Simulation summary

anisotropic Eliashberg theory in r2SCAN predicts that V₃B₄ (space group Immm, orthorhombic) has an anisotropic Eliashberg Tc with the r2SCAN functional (incl. SOC correction, if any) of 0.0 K.
DFT-HSE06 gives alpha-Mg2V2O7 (space group P21/c) a lattice thermal conductivity along the most conductive direction at room temperature from the Boltzmann transport equation with HSE06 of 6.44 W m⁻¹ K⁻¹.
r2SCAN+rVV10 predicts that InMg₂AgS₄ (space group Cm, monoclinic) has a magnetic moment of 0.00 μB per atom.
DFT-HSE06 gives SrIn2As2 (space group P63/mmc) a computed band gap of 0.27 eV.
DFT-r2SCAN gives a (103)-oriented surface of Ir₂Hf₂La (space group I4/mmm, tetragonal) a specific surface energy of 1.63 J/m².
DFT-r2SCAN predicts that Pd₈GeTe₂ (space group R3̄c, rhombohedral) (no spin) has a volumetric mass density of 10.81 g cm⁻³, an atomization energy per atom of 4.10 eV atom⁻¹ and a D(EF) of 0.364 per eV per atom.
DFT-r2SCAN predicts that C15 Laves phase Pt₂Ba has a volumetric mass density of 13.74 g cm⁻³, a ΔE vs. competing phases of -44 meV per atom, an atomization energy per atom of 5.33 eV atom⁻¹ and a D(EF) of 0.46 per eV per atom.
DFT-r2SCAN predicts that ZrBa₃F₁₀ (space group Cmcm, orthorhombic) has a volumetric mass density of 5.17 g cm⁻³, a ΔE vs. competing phases of 3 meV per atom and an atomization energy per atom of 5.68 eV atom⁻¹.